[PET-OMAD-S (machine-learned potential)] PdInSn in F-43m: K0 = 84 GPa